Calculated properties

| crystal | space group | system | functional | result |
|---|---|---|---|---|
| BaGa4 | I4/mmm | (001) surface, terminated by a half layer of Ba over Ga | r2SCAN | tensile surface stress τ averaged over in-plane directions 1.2 N/m |
| Mg2SiO4 | Cmc21 | - | r2SCAN with HSE06 band edges | p-type Fermi-level pinning energy relative to the valence band maximum 1.33 eV |